Computed values

1. a Ga vacancy near the interface of Al2O3 on Ga-terminated GaAs(001), 0.1 Å into the GaAs from interface 1, the upper cation-terminated (001) face of GaAs against Al2O3, at a site bonded to 2 As + 3 O: HISS (remark: one site in one model; shallow levels aren't counted; includes a wider rearrangement of the stack; the defect moves or rebonds away from this site) energetically favoured charge state with EF at the top of the GaAs valence band 1 e, q(EF = E_CBM), GaAs -3 e
2. near-interface V_As in a pseudomorphic Al0.25Ga0.75As/GaAs(001) heterostructure, 5.0 Å into the Al0.25Ga0.75As from interface 1, at a site bonded to 1 Al + 3 Ga: HISS (remark: one site in one model; shallow levels aren't counted; the defect moves or rebonds away from this site; includes a wider rearrangement of the stack) energetically favoured charge state with EF at the top of the GaAs valence band 3 e, q(EF = E_CBM), GaAs -3 e